- β-Ga2O3, As-on-O substitution, threefold (two tetrahedral Ga neighbors) O site, charge +1: HSE06 hybrid DFT on-site IFC of As (softest axis) 19.3 eV/Å², middle eigenvalue of the on-site force-constant matrix of As 22.4 eV/Å², on-site force constant of As along the stiffest direction 26.5 eV/Å²
- bare Si(001)-2×1 surface, reaction SiH2Br2(g) → SiH2Br* + Br* (dissociative adsorption; the two halves go to the two atoms of one dimer) at whichever two nearby dimer atoms give the lowest path (bare Si and bare Si), 2.36 nm² cell: HSE06-D3(BJ)//r2SCAN+rVV10 (remark: not checked against measurements) ΔE_ads before reaction (negative if bound) -0.76 eV, reaction energy from separated reactants to product -2.79 eV